DFT results

amorphous phase of GeSe2, one N2 molecule, at the bottleneck in one periodic cell, closest contact 2.90 Å between N of the gas and Se of the glass, opening centred 2.4 Å from the nearest atom of the undisturbed structure / r2SCAN+rVV10 (remark: not checked against measurements; a learned potential made the glass; counted from a lower form of the glass; the top is approximate, as no saddle converged) / migration barrier from the lowest-energy site to the highest saddle point on the most favorable path through the glass 1.07 eV